Computed values

formula  case  theory  remark  thermodynamic charge-state transition energy (+1/0) measured from the valence band top of 4H-SiC [eV]  thermodynamic charge-state transition energy (0/-1) measured from the valence band top of 4H-SiC [eV]
substitutional O on the C site with added H near the SiO2/4H-SiC{0001} interface  4.2 Å from the SiO2/4H-SiC(0001) Si-face interface (interface 1), on the 4H-SiC side  TASK  one site in one model; the same calculation in HSE06 missed its lab check  2.65  2.48